According to DFT (r2SCAN), Sc2SrO4 [Fd-3m, no. 227] (T = 300 K) has a frequency at 50% cumulative lattice thermal conductivity of 78 cm⁻¹ and a frequency at 90% cumulative lattice thermal conductivity of 213 cm⁻¹. According to r²SCAN+rVV10, MgAg2GeTe4 [I-42m, no. 121] (T = 300 K) has a frequency at 50% cumulative lattice thermal conductivity of 28 cm⁻¹ and a frequency at 90% cumulative lattice thermal conductivity of 82 cm⁻¹. At the DFT (r2SCAN) level, TaTmSr2O6 [P2_1/c, no. 14] (T = 600 K) shows a frequency at 50% cumulative lattice thermal conductivity of 60 cm⁻¹ and a frequency at 90% cumulative lattice thermal conductivity of 261 cm⁻¹. At the DFT (r2SCAN) level, Li6CuB4O10 [P-1] (at 600 K) shows a frequency at 50% cumulative lattice thermal conductivity of 73 cm⁻¹ and a frequency at 90% cumulative lattice thermal conductivity of 340 cm⁻¹. According to DFT (r2SCAN), ordered ZnSn0.5Si0.5As2 [I-42m, no. 121] (T = 600 K) has a frequency at 50% cumulative lattice thermal conductivity of 44 cm⁻¹ and a frequency at 90% cumulative lattice thermal conductivity of 99 cm⁻¹. At the r²SCAN+U level, MnZnMg2O4 [I-42m, no. 121] (T = 600 K) shows a frequency at 50% cumulative lattice thermal conductivity of 92 cm⁻¹ and a frequency at 90% cumulative lattice thermal conductivity of 236 cm⁻¹. According to r²SCAN+rVV10, BiCa3N [P6_3/mmc, no. 194] (T = 600 K) has a frequency at 50% cumulative lattice thermal conductivity of 80 cm⁻¹ and a frequency at 90% cumulative lattice thermal conductivity of 248 cm⁻¹. At the DFT (r2SCAN) level, chalcopyrite AlAgSe2 (T = 300 K) shows a frequency at 50% cumulative lattice thermal conductivity of 31 cm⁻¹ and a frequency at 90% cumulative lattice thermal conductivity of 143 cm⁻¹.